Task: estimate the MACE-MPA-0 (machine-learned potential) result for silver nickel vanadium sulfide (AgNi₂VS₄) (P4̄2m, tetragonal) (ε_[110] = +1.2%, uniaxial) (remark: without LO-TO splitting).
Answer: maximum zone-center phonon frequency (no LO-TO splitting) 368 cm-1

Task: estimate the SevenNet-0 (machine-learned potential) result for CoNi2Ga3 (P4/mmm).
Answer: wavenumber of the lowest-lying optical phonon at the Brillouin zone centre (negative if imaginary) 91.03 cm-1

Q: What does PBEsol+U give for K₂CuF₂Br₂ (C2/m, monoclinic)?
A: The magnetization M is 0.14 μ_B/atom.

Q: What does WC give for TlAsF4 (C2) (remark: doubtful)?
A: The directionally averaged hole effective mass (harmonic mean) is 4.797 m0.

Task: estimate the r2SCAN result for vanadium molybdenum sulfide (VMo₂S₄) (C2/m, monoclinic) (remark: not the ground state).
Answer: unit cell dimension a 12.93 angstrom, cell length b 3.261 angstrom, lattice parameter c 5.984 angstrom, calculated density 5.345 g/cm^3, average nearest-neighbor distance ⟨dNN⟩ 2.407 angstrom and β (conventional cell) 114.0 deg

When Se (P3121) is measured, a = 4.364, c = 4.959 Å (grey, hexagonal (A8), 293 K).
Task: estimate the r2SCAN+D3(BJ) result for trigonal Se (remark: doubtful: two programs disagree under rev-vdW-DF2).
Answer: lattice parameter c 5.021 angstrom, average nearest-neighbor distance ⟨dNN⟩ 2.384 angstrom, shortest bond length from Se to its first coordination sphere 2.384 angstrom and longest center-to-vertex distance in the Se coordination polyhedron 2.384 angstrom

Q: What does r2SCAN give for magnesium mercury zinc selenide (MgHg₂Zn₂Se₅) (I4̄m2, tetragonal) (remark: without LO-TO splitting)?
A: The maximum zone-center phonon frequency (no LO-TO splitting) is 315 cm-1.

Q: What does HSE06 give for ScHf2N (Cmmm)?
A: The volume is 17.9 A^3/atom.

Task: estimate the PBEsol result for PbZn₃Hg₂S₅Se (Cm, monoclinic) (remark: doubtful).
Answer: directionally averaged hole effective mass (harmonic mean) 0.627 m0

Task: estimate the PBEsol result for intermetallic TiRh₂Al (I4/mmm, tetragonal).
Answer: enthalpy of formation -1.00 eV per atom

Task: estimate the SCAN+rVV10 result for ScGeTe₃ (P3̄1m, trigonal) (in the ScSiTe₃ lattice).
Answer: calculated band-gap energy 0.44 eV

Task: estimate the PBEsol result for indium yttrium telluride (InYTe₂) (R3m, rhombohedral) (in the InBiTe₂ lattice) (remark: without LO-TO splitting).
Answer: maximum zone-center phonon frequency (no LO-TO splitting) 168 cm-1

Task: estimate the rSCAN result for Au4AgSn3 (Pmm2) (-1% uniaxial strain along [001]).
Answer: calculated band-gap energy 0.00 eV

Task: estimate the r2SCAN+rVV10 result for indium gallium aluminum arsenide (InGaAl₃As₅) (R3m, rhombohedral).
Answer: volume 23.7 A^3/atom

Task: estimate the PBEsol result for Al₄P₃As (R3m, rhombohedral) (4 GPa).
Answer: calculated band-gap energy 1.08 eV

Q: What does PBEsol give for TaTi₅C₄Si₂ (P3m1, trigonal)?
A: The wavenumber of the lowest-lying optical phonon at the Brillouin zone centre (negative if imaginary) is 82.12 cm-1, the phonon-limited in-plane resistivity ρab at 300 K is 20.61 micro-ohm cm, the c-axis ρe-ph at 300 K is 34.77 micro-ohm cm, the λep is 0.335 and the electron mean free path at 300 K is 8.074 nm.